Simulation summary

Within r2SCAN+rVV10, Si(100)-(2×1), with one H on each dimer atom, after adsorbing 1.7 HCl per nm² (1.18 nm² cell) (remark: a rebuilt layer, which a real surface needn't reach; from a provisional projection) is found to have a mean Cl-Si ICOHP for added Cl bonded to 1 Si of -6.96 eV and a ⟨ICOBI⟩(Cl–Si), added Cl, CN_Si = 1 of 0.88.